compound & symmetry & method & result \\
\hline
Ce$_{3}$CrN$_{6}$ & No. 36 & DFT-r2SCAN & volume 14.4 Å³/atom \\
C$_{13}$H$_{9}$NO$_{5}$ & No. 2 & r2SCAN+rVV10 & VB1–VB2 splitting 0.01 eV \\
TiV$_{2}$N & No. 129 & DFT-r2SCAN & total magnetic moment per atom 0.00 Bohr magnetons per atom \\
Sr$_{2}$Pd$_{6}$BP & No. 166 & DFT-r2SCAN & imaginary dielectric function ε$_{2}$ (interband only) at 0.5 eV 103; imaginary dielectric function ε$_{2}$ (interband only) at 0.75 eV 41; imaginary dielectric function ε$_{2}$ (interband only) at 1 eV 22; imaginary dielectric function ε$_{2}$ (interband only) at 1.25 eV 11; imaginary dielectric function ε$_{2}$ (interband only) at 1.5 eV 8.5; imaginary dielectric function ε$_{2}$ (interband only) at 2 eV 17 \\